[PBE] CaLaLi4Ge4 [C2/m]: formation energy = -0.54 eV/atom